Computed values

Q: What does HISS give for an O vacancy with added F near the interface of amorphous Al2O3 on amorphous SiO2 (2.1 Å into the amorphous Al2O3 from interface 1) (remark: one site in one model; a metastable level in HSE06; the glass itself may hold the carrier; the same calculation in HSE06 missed its lab check)?
A: The +1/0 trap level above the valence band edge of amorphous Al2O3 is 5.80 eV.